Computed values

1. Al₉TiTa₂ in Fmmm, No. 69: r2SCAN-L E_f -0.4 eV/atom